DFT results

According to r²SCAN on r²SCAN+rVV10 geometries, a surface Mo atom (bonded to 2 O and 10 Mo, and to O of the adsorbate; 1.1 Å below the adsorbate-free surface's top heavy atom) beside the adsorbed product of the step MeOH → OMe* + H* (MeOH dissociates at a bond to H) on half-monolayer (2×1) phase of O in triply coordinated sites on Mo(110) (at a coverage of 0.89/nm²) (remark: the product may have lower forms) has a Mo Bader charge (ground state) of 0.82 e and a final-state Bader charge of Mo, including the core-hole charge of 0.35 e.